{"formula": "B2 CoGa", "sg": "Pm3̄m, No. 221", "case": "sodium at the cobalt position, 1 out of 16", "xc": "PET-OMat-S (machine-learned potential)", "substitutional energy [eV]": 2.34}
{"formula": "SnIn2MgAs4", "sg": "I-42m", "case": "Ca-on-Mg substitution (CaMg), 1-in-4 replacement", "xc": "DFT (r2SCAN)", "substitutional energy [eV]": -0.33}